According to r2SCAN + SOC + Boltzmann transport with a constant relaxation time, ScCuGe in P-62m (r2SCAN structure) (remark: the same calculation in r2SCAN missed its lab check on Hall coefficients for a constant mean free path; the mean Hall coefficient's sign depends on the scattering that is assumed; so anisotropic that a polycrystal's value can lie far from the mean) has an ordinary weak-field Hall coefficient at 295 K (negative if electron-like) (field along a) of -11.8 ×10⁻¹⁰ m³/C, an ordinary weak-field Hall coefficient at 295 K (negative if electron-like) (field along c) of 47.9 ×10⁻¹⁰ m³/C and an ordinary weak-field Hall coefficient at 295 K (negative if electron-like) (averaged over directions) of 8.12 ×10⁻¹⁰ m³/C.